[HSE06] ordered CsSnBr₁.₂₅Cl₁.₇₅ in Pm (remark: doubtful: the cell and its end members may not have kept one structure): formation energy referenced to the Pnma phases of CsSnBr₃ and CsSnCl₃ = 4.166 meV atom⁻¹